Computed values

* (CH₃)₂NNH₂/Ni(111): rev-vdW-DF2 (remark: this method missed its lab check on binding energies) Gibbs adsorption energy within the harmonic approximation at 200 °C and 10 Pa -0.05 eV, Gibbs adsorption energy within the harmonic approximation at 300 °C and 10 Pa 0.23 eV, Gibbs adsorption energy within the harmonic approximation at 400 °C and 10 Pa 0.49 eV
* gaseous MnBr(CO)4, name: bromotetracarbonylmanganese: ωB97X-D3(BJ) vibrational zero-point energy 0.962 eV